Simulation summary

* hydroxylated monoclinic HfO2(-111), with 2.3 terminal OH and 2.3 bridging OH per nm², S atom (bonded to H and C, and to Hf of the surface; donating an H bond to O) of intact adsorbed HexSH, coverage 0.76 per nm²: r2SCAN+rVV10 bonded S–H distance 1.37 Å, bonded S–C distance 1.83 Å, distance from adsorbate S to the bonded surface Hf atom 2.82 Å, H···A contact length of the donated hydrogen bond (A = O) 1.90 Å, height along the surface normal, measured from the adsorbate-free slab's topmost heavy atom 0.9 Å
* AlN(10-10), with one NH2 on each top Al and one H on each top N, S atom (in SH, which has no bond to the surface; bonded to H; accepting 5 H bonds from N) of reacted H2S (split into SH (with no bond to the surface) and H (on N)), coverage 1.08 per nm²: r2SCAN+rVV10 (remark: other products may be lower) bonded S–H distance 1.34 Å, length of the shortest hydrogen bond accepted from N (H to acceptor) 2.14 Å, height along the surface normal, measured from the adsorbate-free slab's topmost heavy atom 1.3 Å